{"formula": "amorphous Si₂N₂O surface carrying 1.7 NH₂, 3.4 OH and 3.4 NH per nm², with 5.1 HF per nm² adsorbed", "case": "surface unit cell of 1.18 nm²", "xc": "r2SCAN+rVV10", "remark": "a rebuilt layer, which a real surface needn't reach; one patch of a glass that a learned potential made; the starting surface has a lower form", "mean Bader charge (added F bonded to 1 Si) [e]": -0.88, "mean F-Si bond length (added F bonded to 1 Si) [Å]": 1.588}
{"formula": "initially bare Pd(111), after adsorbing 5.1 Br per nm²", "case": "0.79 nm² cell", "xc": "r2SCAN+rVV10", "remark": "its electronic state is in doubt; r2SCAN+rVV10's magnetism here may be an artefact", "mean Bader charge (added Br bonded to 3 Pd, in an fcc hollow) [e]": -0.28, "mean Br-Pd bond length (added Br bonded to 3 Pd, in an fcc hollow) [Å]": 2.569}
{"formula": "initially bare Si-Co-Si-trilayer-terminated CoSi₂(111) after adsorption of 0.9 O per nm²", "case": "surface unit cell of 1.10 nm²", "xc": "r2SCAN+rVV10", "mean Bader charge (added O bonded to 1 Co and 1 Si) [e]": -1.37, "mean O-Co bond length (added O bonded to 1 Co and 1 Si) [Å]": 1.918, "mean O-Si bond length (added O bonded to 1 Co and 1 Si) [Å]": 1.608}
{"formula": "Si(110):H, one H on each top Si atom, after substituting I for 4.8 H per nm²", "case": "surface unit cell of 1.25 nm²", "xc": "r2SCAN+rVV10", "mean Bader charge (added I bonded to 1 Si) [e]": -0.52, "mean I-Si bond length (added I bonded to 1 Si) [Å]": 2.473}